DFT results

monoclinic Al3RhO6 in P21/c; r2SCAN+rVV10; density 4.70 g/cm³; energy above competing phases 68 meV/atom; cohesive energy 6.11 eV/atom
trigonal Al2Si in P3; DFT (r2SCAN); volume 17.6 Å³/atom
Gd2Mg2O5 in P-1; DFT (r2SCAN); largest atomic moment 6.84 μB; magnetisation 0.00 T; lead of parallel spins over the best other order -4.9 meV per magnetic atom
trigonal PtHfTeSe6 in P-31c; r2SCAN+rVV10; calculated band gap 0.80 eV